Relaxed structures from a DFT study of a Ge dangling bond (backed by three Ge) near the interface of Al2O3 on Ge(001)

They can include metastable forms and reference structures, such as a clean host or a free molecule. Learned potentials proposed many of the starting structures, and made any amorphous part.

A reaction's end (Al52Ge96H6O90), relaxed in HSE06:
244
Lattice="11.3521 0 0 0 11.3521 0 0.9681 0.4424 29.8057" pbc="T T T"
O 8.531 8.744 0.082
Ge 5.008 10.563 0.444
Ge 2.055 1.96 0.532
Ge 4.385 4.235 0.487
Ge 7.464 1.426 0.679
Ge 10.598 4.883 0.747
Ge 1.075 6.552 0.813
Ge 7.467 7.453 0.822
Ge 9.877 9.711 0.865
Ge 3.348 0.321 1.903
Ge 5.97 2.941 1.918
Ge 0.307 3.045 1.936
Ge 3.077 5.75 1.96
Ge 5.842 8.801 1.989
Ge 8.846 5.863 2.105
Ge 0.239 8.483 2.075
Ge 8.778 0.077 2.179
Ge 1.755 10.129 3.226
Ge 4.471 7.261 3.339
Ge 10.286 1.562 3.391
Ge 7.337 4.415 3.37
Ge 4.636 1.603 3.506
Ge 1.765 4.321 3.475
Ge 7.344 10.015 3.542
Ge 10.188 7.24 3.625
Ge 0.364 0.142 4.783
Ge 8.802 2.984 4.783
Ge 5.936 5.861 4.785
Ge 3.086 8.692 4.767
Ge 5.988 0.14 4.912
Ge 3.166 2.956 4.912
Ge 0.317 5.758 4.876
Ge 8.775 8.66 4.977
Ge 1.702 7.254 6.244
Ge 4.524 10.061 6.245
Ge 1.735 1.53 6.291
Ge 7.421 1.574 6.278
Ge 4.564 4.436 6.263
Ge 10.218 4.369 6.257
Ge 7.346 7.21 6.307
Ge 10.257 10.116 6.259
Ge 8.844 0.165 7.697
Ge 0.282 2.962 7.676
Ge 5.981 2.999 7.674
Ge 3.132 5.842 7.67
Ge 8.809 5.792 7.678
Ge 0.279 8.655 7.674
Ge 5.938 8.663 7.686
Ge 3.147 11.464 7.695
Ge 4.566 1.555 9.102
Ge 10.242 1.571 9.13
Ge 1.706 4.404 9.09
Ge 7.413 4.383 9.101
Ge 4.536 7.248 9.102
Ge 10.21 7.227 9.111
Ge 1.708 10.062 9.082
Ge 7.389 10.081 9.094
Ge 6.011 0.17 10.541
Ge 3.095 2.941 10.51
Ge 8.806 2.971 10.54
Ge 5.991 5.829 10.463
Ge 11.65 5.82 10.54
Ge 3.099 8.649 10.499
Ge 8.787 8.65 10.531
Ge 11.684 11.498 10.495
Ge 4.568 4.394 11.817
Ge 4.513 10.085 11.87
Ge 10.241 10.117 11.876
Ge 1.692 1.525 12.005
Ge 7.437 1.567 12.018
Ge 10.255 4.351 11.952
Ge 7.351 7.214 11.955
Ge 1.697 7.28 11.972
Ge 3.178 5.784 13.241
Ge 5.93 3.042 13.316
Ge 8.828 5.782 13.327
Ge 5.87 8.671 13.299
Ge 11.627 8.776 13.359
Ge 3.146 11.435 13.395
Ge 8.964 11.52 13.4
Ge 11.556 2.867 13.455
Ge 1.802 4.327 14.625
Ge 7.37 10.096 14.577
Ge 4.642 1.499 14.741
Ge 4.467 7.212 14.746
Ge 10.186 7.315 14.686
Ge 7.443 4.335 14.779
Ge 1.648 10.164 14.927
Ge 10.116 1.633 15.139
Ge 11.765 5.891 15.827
Ge 6.481 0.51 15.95
Ge 6.252 6.069 15.993
Ge 8.548 8.584 16.03
Ge 3.083 2.805 16.101
Ge 2.773 8.352 16.159
Ge 7.93 2.495 16.376
Ge 0.55 0.456 16.556
O 7.448 7.257 16.665
O 1.496 7.061 16.816
O 1.691 1.977 17.045
H 11.048 5.202 17.003
H 6.056 11.456 17.344
O 6.363 3.127 17.382
O 9.09 9.501 17.38
O 3.601 9.061 17.48
O 3.567 3.542 17.644
H 3.476 0.348 17.688
O 5.787 5.843 17.72
H 4.029 0.715 18.035
O 8.698 2.334 18.052
O 11.714 11.005 18.07
O 6.479 9.15 18.218
Al 5.246 4.219 18.398
Al 6.605 7.345 18.55
Al 1.821 3.162 18.566
Al 0.982 6.754 18.584
Al 4.787 9.157 18.704
O 1.685 5.092 18.8
Al 7.041 2.394 18.976
O 11.396 3.068 18.989
Al 8.352 9.361 18.989
O 5.791 1.239 19.225
O 1.253 8.324 19.172
O 10.746 6.201 19.329
O 8.147 7.566 19.385
Al 11.694 9.782 19.369
Al 9.857 2.223 19.541
O 5.072 7.66 19.586
O 6.59 3.928 19.736
O 4.359 4.771 19.826
O 10.064 9.158 19.829
Al 11.183 4.577 20.039
O 4.468 10.362 19.953
O 7.718 10.64 20.059
O 2.482 3.008 20.218
Al 6.035 11.261 20.232
O 8.11 1.875 20.339
Al 2.701 4.921 20.325
Al 9.787 7.432 20.328
O 10.268 0.696 20.556
O 9.751 3.737 20.683
O 1.361 10.687 20.69
Al 5.612 4.417 21.137
O 2.948 6.568 21.079
Al 3.096 10.461 21.097
O 1.055 4.96 21.274
Al 4.522 7.484 21.27
Al 8.556 11.655 21.35
Al 11.625 0.432 21.65
Al 8.389 3.109 21.601
O 5.646 6.114 21.705
O 11.159 7.364 21.717
O 8.769 6.972 21.818
Al 2.723 2.385 21.867
Al 1.389 6.602 21.922
O 3.448 0.643 22.012
O 3.506 8.975 22.014
O 6.261 11.5 22.002
O 4.556 3.289 22.059
O 6.239 8.498 22.12
O 0.971 1.884 22.322
O 7.249 4.204 22.334
Al 7.067 6.966 22.286
O 8.805 1.665 22.568
O 8.501 10.329 22.677
Al 4.9 0.583 23.064
Al 10.032 7.092 23.055
Al 6.759 9.858 23.111
O 11.276 10.879 23.153
O 2.574 3.238 23.495
O 1.701 6.687 23.583
Al 4.295 3.444 23.808
Al 3.852 9.051 23.768
O 5.107 10.363 23.872
Al 0.897 2.681 24.046
O 7.388 6.426 23.954
Al 9.762 10.238 23.965
Al 7.104 4.572 24.095
O 10.375 5.775 24.23
O 10.004 8.446 24.175
O 4.825 1.814 24.311
Al 8.865 1.824 24.281
O 10.295 2.881 24.418
O 4.425 7.581 24.397
O 5.297 4.757 24.527
O 7.37 2.749 24.555
O 2.587 10.009 24.642
Al 1.046 10.902 24.561
Al 12.119 5.914 24.725
O 7.13 9.103 24.836
O 9.03 11.555 24.984
O 1.316 1.224 25.05
O 0.866 4.228 25.179
Al 9.931 4.382 25.383
Al 4.894 6.324 25.444
Al 7.632 7.453 25.373
O 11.215 10.055 25.581
O 8.153 4.692 25.661
Al 10.711 8.246 25.934
Al 5.174 1.455 26.053
O 12.016 6.976 26.137
O 6.578 11.716 26.169
Al 7.305 3.217 26.309
Al 6.413 9.963 26.266
O 9.037 7.626 26.405
Al 3.24 10.141 26.366
O 3.714 0.576 26.463
O 6.334 6.868 26.473
O 2.75 3.091 26.677
O 3.76 5.867 26.726
Al 8.395 11.658 26.715
Al 2.112 1.434 26.753
O 5.67 2.953 26.815
O 8.518 2.126 26.883
Al 0.899 3.828 26.954
O 10.441 4.042 27.041
O 2.752 8.503 26.969
O 4.872 9.599 26.955
O 1.686 10.967 27.223
Al 2.136 6.833 27.27
O 7.908 9.951 27.317
Al 11.257 10.56 27.431
O 11.925 2.156 27.481
Al 3.431 4.352 27.629
O 10.698 8.897 27.647
O 9.976 11.727 27.573
Al 10.13 2.26 27.755
O 1.753 5.088 27.864
Al 8.971 8.655 27.933
Al 6.386 6.821 28.281
Al 3.874 8.611 28.432
O 6.235 5.195 28.895
O 7.993 7.462 28.904
H 5.538 10.508 28.899
O 2.582 1.358 29.016
O 2.542 7.318 28.975
Al 2.126 11.036 28.989
O 5.241 7.789 29.066
H 10.982 5.037 29.183
O 11.765 10.774 29.295
O 9.58 2.588 29.412
O 3.942 3.773 29.379
O 3.288 9.919 29.449
O 7.294 0.746 29.701

A reaction's end (Al52Ge96H6O90), relaxed in HSE06:
244
Lattice="11.3521 0 0 0 11.3521 0 0.9681 0.4424 29.8057" pbc="T T T"
O 8.531 8.743 0.083
Ge 5.007 10.562 0.445
Ge 2.054 1.959 0.532
Ge 4.384 4.234 0.487
Ge 7.464 1.426 0.679
Ge 10.598 4.883 0.748
Ge 1.075 6.552 0.814
Ge 7.466 7.452 0.822
Ge 9.876 9.71 0.865
Ge 3.347 0.32 1.904
Ge 5.969 2.94 1.918
Ge 0.307 3.044 1.936
Ge 3.076 5.749 1.961
Ge 5.841 8.8 1.99
Ge 8.846 5.863 2.105
Ge 0.238 8.482 2.075
Ge 8.778 0.076 2.179
Ge 1.754 10.129 3.226
Ge 4.471 7.261 3.34
Ge 10.286 1.562 3.391
Ge 7.336 4.415 3.371
Ge 4.635 1.602 3.506
Ge 1.764 4.32 3.475
Ge 7.344 10.014 3.542
Ge 10.188 7.239 3.625
Ge 0.364 0.142 4.783
Ge 8.802 2.984 4.783
Ge 5.936 5.861 4.786
Ge 3.086 8.692 4.767
Ge 5.988 0.14 4.912
Ge 3.166 2.955 4.912
Ge 0.317 5.758 4.876
Ge 8.775 8.659 4.978
Ge 1.702 7.254 6.244
Ge 4.524 10.061 6.246
Ge 1.735 1.53 6.291
Ge 7.421 1.574 6.279
Ge 4.564 4.436 6.264
Ge 10.218 4.368 6.258
Ge 7.346 7.21 6.307
Ge 10.257 10.116 6.259
Ge 8.844 0.165 7.697
Ge 0.282 2.962 7.677
Ge 5.981 2.999 7.675
Ge 3.133 5.842 7.671
Ge 8.809 5.792 7.678
Ge 0.279 8.655 7.675
Ge 5.938 8.663 7.686
Ge 3.147 11.464 7.695
Ge 4.566 1.555 9.102
Ge 10.242 1.571 9.13
Ge 1.706 4.404 9.09
Ge 7.413 4.383 9.102
Ge 4.536 7.248 9.102
Ge 10.21 7.227 9.111
Ge 1.709 10.062 9.082
Ge 7.389 10.081 9.095
Ge 6.011 0.17 10.542
Ge 3.095 2.942 10.51
Ge 8.806 2.971 10.54
Ge 5.991 5.829 10.463
Ge 11.65 5.82 10.54
Ge 3.099 8.65 10.499
Ge 8.787 8.65 10.532
Ge 11.684 11.498 10.496
Ge 4.568 4.394 11.818
Ge 4.513 10.085 11.871
Ge 10.241 10.117 11.876
Ge 1.693 1.525 12.006
Ge 7.437 1.567 12.018
Ge 10.255 4.351 11.952
Ge 7.351 7.214 11.955
Ge 1.698 7.28 11.973
Ge 3.178 5.784 13.241
Ge 5.93 3.041 13.316
Ge 8.828 5.782 13.327
Ge 5.87 8.671 13.299
Ge 11.627 8.775 13.359
Ge 3.146 11.435 13.395
Ge 8.964 11.52 13.399
Ge 11.555 2.867 13.454
Ge 1.802 4.327 14.625
Ge 7.37 10.097 14.577
Ge 4.641 1.499 14.741
Ge 4.467 7.213 14.746
Ge 10.185 7.316 14.687
Ge 7.443 4.335 14.779
Ge 1.647 10.165 14.927
Ge 10.115 1.633 15.139
Ge 11.764 5.891 15.827
Ge 6.48 0.51 15.95
Ge 6.252 6.069 15.993
Ge 8.546 8.584 16.03
Ge 3.082 2.805 16.101
Ge 2.772 8.351 16.159
Ge 7.93 2.495 16.375
Ge 0.549 0.455 16.556
O 7.448 7.256 16.665
O 1.495 7.06 16.816
O 1.69 1.976 17.045
H 11.047 5.202 17.003
H 6.059 11.453 17.344
O 6.361 3.126 17.382
O 9.089 9.501 17.38
O 3.6 9.061 17.48
O 3.566 3.542 17.644
H 3.485 0.351 17.679
O 5.787 5.842 17.72
H 4.031 0.716 18.04
O 8.697 2.334 18.051
O 11.713 11.004 18.07
O 6.478 9.149 18.217
Al 5.245 4.219 18.398
Al 1.82 3.161 18.566
Al 0.981 6.753 18.583
Al 6.604 7.344 18.55
Al 4.787 9.157 18.704
O 1.684 5.091 18.8
Al 7.04 2.393 18.975
O 11.395 3.067 18.989
Al 8.351 9.36 18.99
O 5.791 1.238 19.225
O 1.252 8.323 19.172
O 10.745 6.2 19.329
O 8.146 7.565 19.385
Al 11.693 9.781 19.369
Al 9.857 2.222 19.541
O 5.071 7.66 19.586
O 6.589 3.928 19.735
O 4.359 4.77 19.825
O 10.064 9.157 19.829
Al 11.183 4.576 20.039
O 4.468 10.362 19.953
O 7.717 10.639 20.059
O 2.481 3.007 20.217
Al 6.034 11.261 20.232
O 8.11 1.874 20.338
Al 2.7 4.92 20.324
Al 9.786 7.431 20.328
O 10.267 0.695 20.555
O 9.75 3.736 20.683
O 1.36 10.686 20.69
Al 5.611 4.416 21.137
O 2.946 6.567 21.079
Al 3.096 10.46 21.097
O 1.054 4.958 21.273
Al 4.521 7.483 21.27
Al 8.556 11.654 21.349
Al 11.624 0.431 21.65
Al 8.388 3.108 21.6
O 5.645 6.113 21.705
O 11.158 7.363 21.717
O 8.768 6.971 21.818
Al 2.722 2.384 21.867
Al 1.388 6.601 21.922
O 3.447 0.642 22.013
O 3.505 8.974 22.014
O 6.26 11.5 22.002
O 4.555 3.289 22.059
O 6.238 8.497 22.12
O 0.97 1.883 22.322
O 7.248 4.203 22.334
Al 7.066 6.965 22.286
O 8.804 1.664 22.567
O 8.5 10.328 22.677
Al 4.899 0.582 23.064
Al 10.031 7.091 23.054
Al 6.758 9.857 23.11
O 11.276 10.878 23.153
O 2.573 3.237 23.496
O 1.701 6.686 23.583
Al 4.294 3.443 23.808
Al 3.852 9.05 23.768
O 5.106 10.362 23.872
Al 0.896 2.68 24.046
O 7.387 6.424 23.954
Al 9.762 10.237 23.965
Al 7.103 4.571 24.095
O 10.375 5.774 24.23
O 10.003 8.445 24.175
O 4.824 1.813 24.311
Al 8.864 1.823 24.28
O 10.294 2.88 24.418
O 4.424 7.58 24.397
O 5.296 4.756 24.527
O 7.37 2.748 24.555
O 2.586 10.008 24.642
Al 1.045 10.901 24.561
Al 12.118 5.913 24.725
O 7.13 9.102 24.836
O 9.029 11.554 24.984
O 1.315 1.223 25.05
O 0.865 4.227 25.179
Al 9.93 4.381 25.383
Al 4.893 6.323 25.444
Al 7.631 7.452 25.373
O 11.214 10.054 25.58
O 8.152 4.691 25.661
Al 10.71 8.245 25.934
Al 5.173 1.453 26.053
O 12.015 6.975 26.137
O 6.577 11.715 26.169
Al 7.304 3.216 26.309
Al 6.412 9.962 26.266
O 9.036 7.625 26.405
Al 3.239 10.14 26.366
O 3.713 0.575 26.463
O 6.333 6.867 26.474
O 2.749 3.09 26.678
O 3.759 5.866 26.727
Al 8.395 11.657 26.714
Al 2.111 1.433 26.753
O 5.669 2.952 26.815
O 8.517 2.125 26.883
Al 0.898 3.827 26.954
O 10.44 4.04 27.041
O 2.751 8.502 26.969
O 4.871 9.598 26.955
O 1.685 10.966 27.223
Al 2.135 6.832 27.27
O 7.907 9.95 27.317
Al 11.256 10.559 27.43
O 11.924 2.155 27.482
Al 3.429 4.351 27.629
O 10.697 8.896 27.647
O 9.975 11.726 27.573
Al 10.129 2.259 27.755
O 1.752 5.087 27.864
Al 8.97 8.654 27.933
Al 6.385 6.82 28.282
Al 3.874 8.611 28.432
O 6.234 5.194 28.896
O 7.992 7.461 28.904
H 5.538 10.507 28.9
O 2.581 1.357 29.016
O 2.542 7.317 28.975
Al 2.126 11.035 28.989
O 5.24 7.788 29.066
H 10.982 5.036 29.183
O 11.764 10.774 29.296
O 9.579 2.586 29.412
O 3.941 3.772 29.379
O 3.288 9.918 29.449
O 7.292 0.745 29.702
